Calculated properties

B2GP-PLYP-D3(BJ)//ωB97X-D3(BJ) predicts that the gas-phase dissociative ionization e⁻ + CF2Br → CF2⁺ + Br + 2 e⁻ (remark: not checked against measurements) has a minimum energy thermochemically required for the reaction at 0 K of 12.68 eV.
CCSD(T)//ωB97X-D3(BJ) gives the WCl2⁻ + S dissociation channel of electron attachment to an isolated WSCl2 molecule (remark: not checked against measurements; a ground state's spin is unsure) a minimum energy thermochemically required for the reaction at 0 K of 3.49 eV.
ωB97M-V//ωB97X-D3(BJ) gives the gas-phase ion-pair formation e⁻ + TiCl2(NH2)2 → TiCl2(NH2)⁺ + NH2⁻ + e⁻ (remark: not checked against measurements) a minimum energy thermochemically required for the reaction at 0 K of 10.86 eV.
PBE0-D3(BJ)//ωB97X-D3(BJ) predicts that the gas-phase dissociative electron attachment e⁻ + WCp(CO)2(NO) → W(CO)2(NO) + Cp⁻ (remark: not checked against measurements) has a minimum energy thermochemically required for the reaction at 0 K of 3.89 eV.
B2GP-PLYP-D3(BJ)//ωB97X-D3(BJ) gives the gas-phase dissociative electron attachment e⁻ + Cr(PF3) → Cr⁻ + PF3 (remark: not checked against measurements) a minimum energy thermochemically required for the reaction at 0 K of -0.39 eV.
PBE0-D3(BJ)//ωB97X-D3(BJ) predicts that the gas-phase dissociative electron attachment e⁻ + AlMe3(OMe2) → AlMe3⁻ + Me2O (remark: not checked against measurements) has a minimum energy thermochemically required for the reaction at 0 K of 0.78 eV.
PBE0-D3(BJ)//ωB97X-D3(BJ) predicts that the gas-phase dissociative ionization e⁻ + Mg(allyl)2 → Mg(allyl)⁺ + allyl + 2 e⁻ (remark: not checked against measurements) has a minimum energy thermochemically required for the reaction at 0 K of 8.81 eV.
B2GP-PLYP-D3(BJ)//ωB97X-D3(BJ) gives the gas-phase dissociative electron attachment e⁻ + InMe2(NMe2) → InMe2⁻ + NMe2 (remark: not checked against measurements) a minimum energy thermochemically required for the reaction at 0 K of 1.49 eV.
PBE0-D3(BJ)//ωB97X-D3(BJ) predicts that the gas-phase dissociative electron attachment e⁻ + InMe2Br → InMe2⁻ + Br (remark: not checked against measurements) has a minimum energy thermochemically required for the reaction at 0 K of 2.63 eV.
r2SCAN-D4//ωB97X-D3(BJ) gives the reaction MoF3Cl3(g) + e⁻ → MoF2Cl3⁺(g) + F(g) + 2e⁻ (remark: not checked against measurements) a minimum energy thermochemically required for the reaction at 0 K of 12.50 eV.
ωB97M-V//ωB97X-D3(BJ) predicts that the gas-phase dissociative electron attachment e⁻ + SiMe3Cl → SiMe3 + Cl⁻ (remark: not checked against measurements) has a minimum energy thermochemically required for the reaction at 0 K of 1.57 eV.
r2SCAN-D4//ωB97X-D3(BJ) gives the gas-phase dissociative electron attachment e⁻ + MoF5(NHtBu) → MoF5⁻ + NHtBu (remark: not checked against measurements) a minimum energy thermochemically required for the reaction at 0 K of -0.50 eV.
B2GP-PLYP-D3(BJ)//ωB97X-D3(BJ) gives the gas-phase dissociative electron attachment e⁻ + SnMe → Sn⁻ + CH3 (remark: not checked against measurements) a minimum energy thermochemically required for the reaction at 0 K of 1.09 eV.
r2SCAN-D4//ωB97X-D3(BJ) predicts that dissociative electron capture by gaseous TiF2Cl to give TiF2 + Cl⁻ (remark: not checked against measurements) has a minimum energy thermochemically required for the reaction at 0 K of 1.35 eV.
PBE0-D3(BJ)//ωB97X-D3(BJ) predicts that the gas-phase dissociative ionization e⁻ + SnOI → SnO + I⁺ + 2 e⁻ (remark: not checked against measurements) has a minimum energy thermochemically required for the reaction at 0 K of 11.37 eV.
r2SCAN-D4//ωB97X-D3(BJ) predicts that the gas-phase dissociative electron attachment e⁻ + CoCp(CO)(NH3) → CoCp(CO)⁻ + NH3 (remark: not checked against measurements; a ground state's spin is unsure) has a minimum energy thermochemically required for the reaction at 0 K of -0.53 eV.